Computed values

## orthorhombic Ag₂SnTe₃(100) [Cmc2₁], 6.7 Å thick
HSE06 results
electron affinity: 4.1 eV

## tetragonal Ni₆GeTe₂ [I4mm], phosphorus-on-tellurium substitution (P_{Te}) (8-fold site), sublattice concentration 1/8
PBEsol results
substitution energy: -1.1 eV

## high-temperature Ru₂Ge₃
PBEsol results
hole mass (harmonic mean over directions): 0.264 m_e

## monoclinic Hf₃SnSe₈ [P2/m], two-dimensional crystal, 1L nanosheet
HSE06+D3 results
electron affinity: 5.7 eV

## Na2CdSiSeS3 [Cm]
HSE06 results
energy of mixing from Na2CdSiSe4 and Na2CdSiS4 in the I-42m structure: 1.892 meV/atom

## orthorhombic Cd₅S₃Te₂ [Imm2]
MS-B86bl results
hole mass (harmonic mean over directions): 0.437 m_e

## tetragonal Cs₂AgAuF₆ [I4/mmm]
PBEsol results
bulk modulus: 32 GPa

## LiLuSTe [P3m1], (11-20) surface, 6.1 Å film
HSE06 results
ionization potential: 5.5 eV

## W2S2SeTe [Cm], sheet, 1 layer
rev-vdW-DF2 results
hole mass (harmonic mean over directions): 0.485 m_e

## orthorhombic Al₂MnWO₈ [Cmmm], neutral aluminum-on-tungsten antisite (Al_{W}), 48-atom supercell, referenced to the pure elements
r²SCAN results
remark: doubtful
formation energy: 3.3 eV

## monoclinic RhPt₈Al₂(001) [C2/m], 5.9 Å thick
HSE06 results
work function: 4.9 eV

## cubic MnRhTe(110) [F4̄3m], 6.4 Å thick
PBEsol results
density of states within about 0.2 eV of the Fermi level: 0.459 states/eV per atom
spin polarisation near the Fermi level: 88.50 %
largest spin moment on one atom: 3.865 μB